Crystal, Space group, System, Functional, Remark, Result
isolated slab with 6 metal-atom layers built from bulk P21/c HfO2 in the (001) orientation, -, "Be-doped on Hf sites in a 2×1 cell, 1 Be and 1 O vacancy per 53 Å² cell, bare, dopants in the outermost cation layer", one-shot HSE06 on r2SCAN+rVV10 orbitals and geometries, not checked against measurements, "incorporation energy per Be dopant from wurtzite BeO, with monoclinic HfO2 as by-product 0.544 eV per Be"
gaseous AsH2(SiMe3), -, name: (trimethylsilyl)arsine, binary-encounter-Bethe (BEB) theory on G0W0 levels//ωB97X-D3(BJ), not checked against measurements, total ionisation cross section σ_ion for 10 eV electrons 0.227 Å²; total ionisation cross section σ_ion for 12 eV electrons 1.09 Å²; total ionisation cross section σ_ion for 15 eV electrons 3.32 Å²; total ionisation cross section σ_ion for 20 eV electrons 7.93 Å²; total ionisation cross section σ_ion for 30 eV electrons 14.0 Å²; total ionisation cross section σ_ion for 50 eV electrons 18.0 Å²
aqueous-phase H2O2 oxidation of the SiF3-SiH2F cluster model of Si at its Si-Si bond, -, "extra explicit H2O: 3, etchant: 1 mol/L, reaction type: multistep oxidation", LC-ωPBE-D3(BJ)/SMD//B3LYP-D4, this method missed its lab check; the change with temperature is unreliable, base-10 logarithm of the per-bond Eyring rate in s⁻¹ at 80 °C and an etchant concentration of 1 mol L⁻¹ 2.5
"splitting of surface-bound SiH3SiH2SiH2 into surface-bound SiH2SiH2 and SiH3 on the Si-terminated (210) face of HfSi (b shortest, a longest)", -, -, harmonic transition-state theory on RPBE//rev-vdW-DF2, no saddle was found on the path, log10 of the reverse reaction rate per site in s⁻¹ at unit coverages and 300 °C 6.9
wurtzite ZnO, P63mc, "Au migration by the interstitial mechanism, path: the lowest for long-range travel, charge +1", HSE06, a rival form or path lies close; not checked against measurements, "migration volume (positive if pressure raises the barrier) -0.3 Å3; biaxial strain sensitivity of the activation energy for migration, (001) plane, tension positive -41 meV/%; lower limit over orientations of the slope of hopping barrier versus tensile strain, uniaxial loading along [100] -26 meV/%; maximum strain derivative of the migration barrier over orientations, uniaxial stress along [100] (tensile strain positive) 2 meV/%"
the reaction CoCp(CO)2* → Co(cyclo[CCHCHCHCH])(CO)2* + H* on Si-terminated CoSi2(111) precovered with 6.1 Co per nm², -, 1.49 nm² cell, optB88-vdW//rev-vdW-DF2, the same calculation in rev-vdW-DF2 missed its lab check on clean surfaces' barriers, "transition-state level on the energy profile, with the gas-phase reactant as zero -2.31 eV; change in apparent activation energy relative to the clean surface, both measured from the gas phase -1.94 eV"
"amorphous multicomponent oxide with In, Ga and Zn cations in a mole ratio of 1:2:1", -, "O atom (bonded to 1 In, 2 Ga and 1 Zn; to 1 In, 1 Ga and 1 Zn without the defect; 3.33 Å from the defect) at interstitial H (charge -1; as a hydroxyl; nearest metals Ga at 2.3 Å, Ga at 2.3 Å, Zn at 2.8 Å, Zn at 3.0 Å and In at 3.0 Å)", r2SCAN, "such values missed their lab check; a learned potential made the glass; metals trap two of the electrons, and in HSE06 such forms are almost never as stable as charge +1; includes a lasting rearrangement of the glass", C_Q(¹⁷O) 1.47 MHz; EFG asymmetry parameter η 0.13
MoOCl4* → MoOCl3* + Cl* on Mo(321) precovered with 7.2 CH3/nm², -, 1.11 nm² surface supercell, RPBE//rev-vdW-DF2, "the saddle has no imaginary mode on a rigid slab; the layer rearranges into a higher form than its reference, and a lower one may exist; the search may have missed a lower arrangement of the layer", "change in apparent activation energy relative to the clean surface, both measured from the gas phase 5.10 eV"